According to PBEsol, In$_4$Sb$_3$PS$_4$ [Cm, no. 8] has a mass density of 5.380 g/cm3, a mean NN distance of 2.545 Å, an a of 9.025 Å, a b lattice parameter of 8.071 Å, a lattice constant c of 9.083 Å and an interaxial angle β in the conventional cell of 113.4 degrees.
At the r2SCAN level, Mo$_2$Zr$_3$HfSi$_4$ [Amm2, no. 38] ((001) biaxial strain, ε = -2%) shows a longest Si–X distance (X = first-shell neighbor) of 2.773 Å and a strain along the (001) plane normal of 1.332 %.
At the LDA level, Hg$_2$Zn$_2$S$_3$Te [Pmmm, no. 47] (remark: doubtful: it includes the strain energy of another functional's geometry) shows a formation enthalpy of -0.38 eV per atom.
At the PBE0 level, KHSe [P2$_1$/m, no. 11] (remark: doubtful: it relaxed to a cell whose proportions differ from the given one's by over 8%; without LO-TO splitting) shows a highest Γ-point phonon frequency of 2380 1/cm.
At the PBEsol level, Zn$_2$Cu$_2$Sr$_3$Sb$_4$ [P$\bar{3}$m1, no. 164] shows a bulk elastic modulus of 51 GPa.
At the PBEsol+SOC level, CuPt$_2$Cr [P4/mmm, no. 123] shows a N(E) within ~0.4 eV of E$_F$ of 0.627 states/eV per atom, a largest on-site spin moment of 2.274 μB and a magnitude of the largest atomic orbital magnetic moment of 0.023 μB.
At the RPA@r²SCAN level, BrI [F-43m] (remark: doubtful: it includes the strain energy of another functional's geometry) shows an energy per atom referenced to the Cmcm structure of 807.8 meV/atom.
At the MACE-MPA-0 (machine-learned potential) level, Ni$_3$SrO$_4$ [P4/mmm, no. 123] shows a cell volume per atom of 14.6 Å^3/atom.